## Heusler Pd₂MnGe(111) (#225), terminated by a half layer of Ge over Pd
r²SCAN results
workfunction: 4.8 eV